Calculated properties

We ran HSE06 on GaInMgF6 (space group P312) and found that its ion-clamped dielectric constant is 2.34, its refraction index is 1.53, its n_max − n_min is 0.010, its R (below Eg) is 0.044 and its electronic polarizability αe is 10.4 Å³ per formula unit.
When Zn2CdMg2S5 (space group I-4m2) (T/K = 600) is calculated with r²SCAN, the lattice heat conductivity is 4.2 W/m-K, the isotopically pure lattice thermal conductivity is 4.2 W/m-K, the κ_lat (grain size 100 nm) is 2.7 W/m-K, the lattice contribution to the thermal diffusivity is 2.3 mm²/s, the constant-volume volumetric heat capacity ρc_v is 1.84 MJ/(m³ K) and the Cv-weighted anharmonic phonon linewidth as % of frequency is 3.3.
We ran r²SCAN on CrMgYS4 (space group Imma) (T/K = 600) and found that its frequency below which phonons contribute 50% of κL is 47 cm-1 and its frequency below which phonons contribute 90% of κL is 146 cm-1.
When BaSrS2O8 (space group P-3m1) is calculated with r²SCAN (remark: has imaginary modes), the maximum imaginary frequency in the phonon spectrum (given as negative) is -31 cm-1, the highest lattice vibrational frequency is 1203 cm-1 and the highest longitudinal-optic mode frequency at the Brillouin zone centre is 1198 cm-1.
When valence-band holes in Ti4La2O11 (space group C2/c) is calculated with HSE06 + SOC, the thermopower at 900 K for a doping level of 1e+18 cm⁻³ is 832 uV/K, the thermopower at 900 K for a doping level of 1e+19 cm⁻³ is 634 uV/K, the thermopower at 900 K for a doping level of 1e+20 cm⁻³ is 435 uV/K and the thermopower at 900 K for a doping level of 1e+21 cm⁻³ is 239 uV/K.
When GaSbO4 (space group Cmmm) is calculated with r²SCAN, the average longitudinal optical (LO) phonon energy is 74 meV.
We ran HSE06 + SOC on Al2CS (space group P-4m2) and found that its intrinsic thermopower at 600 K is -537 uV/K and its intrinsic thermopower at 900 K is -344 uV/K.
When electrons in Y3CuSiS7 (space group P63) is calculated with HSE06 + SOC, the maximum PF/τ at room temperature is 6.5 ×10¹⁰ W/(m K² s), the maximum PF/τ at 600 K is 13 ×10¹⁰ W/(m K² s) and the maximum PF/τ at 900 K is 18 ×10¹⁰ W/(m K² s).